We ran HSE06+D3(BJ) on HfPt2Se4Te2 (Cm, No. 8) (+1% equibiaxial strain in (001)) and found that its calculated E_gap is 0.4 eV. We ran r2SCAN on FeCoPCl (Pmm2) (on the lattice of FeCoPBr) and found that its calculated E_gap is 0.0 eV.